We ran DFT (PBEsol) on a neutral Al-on-As antisite defect (Al_As) in AlAsB4N4 (No. 119) (cell size N_atoms = 50) and found that its mean density of states in a window of roughly ±0.4 eV centred on E_F is 0.123 states/eV per atom.